Calculated properties

At the DD-r2SCAN level, a Ca–N defect pair (Ca_Hf–N_O) in m-HfO2 (ground-state structure at each charge state q) (remark: the supercell may bias an open shell's anisotropy; not checked against measurements) shows a lowest principal value of the defect elastic dipole, q = +1, Fermi energy at the valence-band maximum (expansion positive) of 9.5 eV, an intermediate principal value of the force dipole tensor (elastic dipole, positive for dilation of the crystal) in the +1 charge state, E_F at the valence band top of 14.9 eV and a maximum principal elastic dipole, charge +1, E_F − E_VBM = 0 (positive for expansion) of 18.6 eV. At the r2SCAN+rVV10 level, aniline adsorbed on bare diamond(100), with symmetric dimers (2×1) (coverage 0.99 per nm², intact) shows a Bader net charge on the adsorbed molecule or its fragments of 0.22 e and an adsorbate-induced shift of the vacuum level of -0.95 eV. At the ωB97X-D3(BJ) level, the reactant complex of the gas-phase protolysis Mo((CH3)3CN)2Cl2 + CH3OH → Mo((CH3)3CN)2(CH3O)Cl + HCl (multiplicity: singlet) shows a hydrogen–chlorine distance for the bond that the reaction forms of 2.39 Å and a H–Cl Mayer BO (bond made in the reaction) of 0.04. At the r2SCAN+rVV10//rev-vdW-DF2 level, the reaction Co(CH2CHCH2)(CO)3(g) + 2 SiH3N(CH3)2(g) → CoSi2(s) + 5/2 C2H2(g) + 2 HCN(g) + 3 CO(g) + 8 H2(g) (remark: this method missed its lab check, putting depositions too far uphill) shows an electronic energy of reaction of 12.90 eV, a Δ_rG at 200 °C, p_i = 1 bar for every gas of 3.38 eV, a Δ_rG at 300 °C, p_i = 1 bar for every gas of 1.74 eV and a Δ_rG at 400 °C, p_i = 1 bar for every gas of 0.09 eV.